ZrHfSi2O8 [Imm2, no. 44]; BLYP; electron effective mass 1.25 m0
Si2GeN4 [P21/m, no. 11], ε_biax = +1.2% in the (100) plane; GFN1-xTB (tight binding); average volume per atom 12.0 Å^3/atom
Rb2PdAgF6 [I4/mmm, no. 139], -3% uniaxial deformation along [001]; PBEsol (remark: doubtful); shortest bond length from Ag to its first coordination sphere 2.198 Å; longest Ag bond length in the first coordination shell 2.276 Å
CuAu-I GaAlAs2; PBEsol; minimum optical phonon frequency ω_min at the Γ point (imaginary modes negative) 83.43 cm⁻¹